{"formula": "HfTiCu", "sg": "P6_3/mmc, hexagonal", "xc": "r2SCAN meta-GGA", "magnetic moment [μB per atom]": 0.5}
{"formula": "ZnSc4Hf(AsO4)6", "sg": "Imm2, orthorhombic", "xc": "r2SCAN meta-GGA", "magnetic moment [μB per atom]": 0.0}